- orthorhombic zirconium(IV) sulfide (No. 61): GW (G0W0@r2SCAN) theoretical smallest direct gap 1.843 eV